- amorphous InGaZnO4 (cooled at 3 K/ps), O atom (neighbours Zn at 1.87 Å (which has 4 O), Zn at 1.93 Å (4 O), In at 2.07 Å (5 O)), defect-free, quenched sample 1, 1 eV broadening, energy scale calibrated to ZnO's measured peak: LAK with a full core hole on r²SCAN geometries (remark: not checked against measurements; a learned potential made the glass) maximum cross-section σ_max of the 1st of 3 O K-edge absorption peaks 0.73 Mb, O K-edge XAS peak cross-section (peak 2 of 3) 0.90 Mb, O K-edge XAS peak height (absolute cross section, 3rd of 3 peaks) 0.80 Mb